Simulation summary

Formula	System	Method	Remark	Result
amorphous In-Zn-O with In:Zn = 1:1	Zn atom (neighbours O at 1.87, 1.90, 2.11 and 2.37 Å; nearest metal In at 3.15 Å; 1.92 Å from the defect) at an O vacancy (charge +1; the missing O was bonded to 1 In and 3 Zn; nearest metals In at 1.8 Å, Zn at 1.9 Å, Zn at 2.2 Å, Zn at 2.6 Å and Zn at 3.3 Å)	LAK on r2SCAN geometries	a learned potential made the glass; it may ionize in a larger cell; this form is never the stable one in HSE06	net s spin on the atom (in its PAW sphere) 0.002 electrons; net p spin on the atom (in its PAW sphere) 0.010 electrons; net d spin on the atom (in its PAW sphere) 0.013 electrons
pristine TiN(100)	inhibitor layer of aniline (bound by aniline → C6H6N* + ½ H2), surface cell area 1.78 nm²	r2SCAN+rVV10	this method missed its lab check on layers' densities and losses; its electronic state is in doubt	reaction energy per added molecule (from 0 to 0.6 per nm²) -1.27 eV; reaction energy per added molecule (from 0.6 to 1.1 per nm²) -1.30 eV; reaction energy per added molecule (from 1.1 to 1.7 per nm²) -1.36 eV; reaction energy per added molecule (from 1.7 to 2.2 per nm²) -1.28 eV; reaction energy per added molecule (from 2.2 to 2.8 per nm²) -1.20 eV; reaction energy per added molecule (from 2.8 to 3.4 per nm²) -1.24 eV
Au/Cu(100) (single adatom)	-	transition-state theory on r2SCAN+rVV10	this method missed its lab check on barriers; the prefactor is assumed, and may be tenfold off	rate per path of exchange with a surface atom (25 °C) 0.00017 s⁻¹; rate per path of exchange with a surface atom (100 °C) 0.29 s⁻¹; rate per path of exchange with a surface atom (250 °C) 1400 s⁻¹; rate per path of exchange with a surface atom (400 °C) 150000 s⁻¹
a-Si3N4 (NH2 areal density = 4.3 nm⁻², NH areal density = 4.3 nm⁻²)	etch step (*N)3Si(NH2) + HF(g) + H2O(g) → (*N)3SiF + H2O(g) + NH3(g) (HF replacing NH2, with H2O as the proton's relay), scission of the 1.72 Å bond at the Si with starting Si-N bonds of 1.72, 1.75, 1.77 and 1.77 Å, in-plane cell area 1.16 nm²	r2SCAN+rVV10	one patch of a glass that a learned potential made; one site of one small amorphous model; the saddle covers only a later part of the step; the surface is metastable, as it has a lower form	zero-point correction to the activation barrier (from the adsorbed state) 0.03 eV; zero-point correction to the transition-state energy (relative to the separated reactants) 0.22 eV
HfSi(210) surface reaction SiH2Cl* → SiH2* + Cl* (Si-terminated slab, cell edges b < c < a)	-	harmonic transition-state theory on rev-vdW-DF2	this method missed its lab check on barriers	log10 of the forward rate constant in s⁻¹ (200 °C) 12.5; log10 of the forward rate constant in s⁻¹ (300 °C) 12.6; log10 of the forward rate constant in s⁻¹ (400 °C) 12.6; log10 of the backward rate constant in s⁻¹ (300 °C, per site at unit coverages) 8.7
amorphous In-Zn-O with In:Zn = 1:2	O atom (neighbours Zn at 1.89 Å (which has 2 O), Zn at 2.00 Å (4 O), Zn at 2.00 Å (4 O), Zn at 2.02 Å (4 O); 3.13 Å from the defect) at an O vacancy (charge +1; the missing O was bonded to 1 In and 3 Zn; nearest metals Zn at 1.9 Å, Zn at 2.5 Å, In at 2.5 Å, Zn at 2.7 Å and Zn at 3.0 Å)	LAK on r2SCAN geometries	a learned potential made the glass; this form is never the stable one in HSE06	net s spin on the atom (in its PAW sphere) 0.004 electrons; net p spin on the atom (in its PAW sphere) 0.054 electrons
gas-phase reaction In(NMe2)(OiPr)2 → In(OiPr)2 + NMe2	-	PBE0-D3(BJ)	-	In-N distance to the leaving ligand in the reactant 2.001 Å; total Wiberg-Mayer bond order to the leaving ligand 0.91; relaxed force constant of the bond that breaks 293 N/m; Bader charge on the leaving ligand in the reactant -0.50 e; electronic dissociation energy to unrelaxed fragments 223 kJ/mol
free-standing (0001) film of 8 cation layers cut from layered hexagonal (P63/mmc) GaN	bare slab, Miller indices for a 3.3 × 3.3 × 4.7 Å cell	one-shot HSE06 on r2SCAN+rVV10 orbitals and geometries	not checked against measurements; the k-mesh can miss a band edge	ionisation energy (mean of both faces) 5.79 eV; electron affinity (mean of both faces) 2.91 eV; calculated band gap (counting any surface states) 2.88 eV
gaseous SeCl(NEtMe)	name: chloro(ethylmethylamido)selenium	ωB97M-V without VV10//ωB97X-D3(BJ)	-	dipole moment 2.57 D
single gas-phase pair of neutral Be and Tl atoms	for the lowest-energy unrestricted determinant found	scalar-relativistic r2SCAN	-	expectation value of S² (0.45 Å apart) 0.76; expectation value of S² (0.5 Å apart) 0.76; expectation value of S² (0.6 Å apart) 0.76; expectation value of S² (0.7 Å apart) 3.76; expectation value of S² (0.8 Å apart) 3.76; expectation value of S² (0.9 Å apart) 3.76
I-loss channel forming OsI⁻ in DEA to gaseous OsI2	-	B2GP-PLYP-D3(BJ)//ωB97X-D3(BJ)	not checked against measurements; includes a large, rough spin-orbit shift	thermochemical threshold energy at 0 K 1.17 eV
gaseous InH(NMe2)	name: (dimethylamido)hydridoindium	ωB97M-V//ωB97X-D3(BJ)	-	change in the cation's energy on relaxing from the neutral's geometry -1.21 eV; change in the anion's energy on relaxing from the neutral's geometry -0.46 eV